When Ta4Nb3V (space group P4/mmm) is calculated with DFT (LDA), the electronic DOS in a window of about ±0.4 eV centered on the Fermi energy is 1.437 states/eV per atom.